majindeite (Mg₂Mo₃O₈) | r2SCAN+rVV10 (remark: doubtful: it includes the strain energy of another functional's geometry) | ΔH_f -2.42 eV/atom
Hf₂Ta₂Se₂Te₅S (Cm) | DFT-HSE06 (remark: doubtful: it includes the strain energy of another functional's geometry) | ΔH_f -0.91 eV/atom
Mg₂Zn₃SSe₄ (R3m) | DFT-HSE06 | ΔH_f -1.09 eV/atom
TaMoRhCo (Fmmm) | optB88-vdW | ΔH_f -0.20 eV/atom
Zr₂Te₅S (Pm) | LAK (remark: doubtful: it includes the strain energy of another functional's geometry) | ΔH_f -0.78 eV/atom
La₂Y₂LuP₅ (C2/m) | MACE-MPA-0 (machine-learned potential) | ΔH_f -1.57 eV/atom
La₂Pt₃NiIn₂ (P3m1) | r2SCAN+rVV10 (remark: doubtful: it includes the strain energy of another functional's geometry) | ΔH_f -0.84 eV/atom
Ca4RhAu3 (R-3m) | DFT-r2SCAN | ΔH_f -0.70 eV/atom